First-principles data

Calculations on Al2In2La (I4/mmm) with r²SCAN yield a mean atomic volume of 24.3 Å3/atom. Calculations on AgAuTeY2 (P-6m2) with TM yield a mean atomic volume of 25.9 Å3/atom.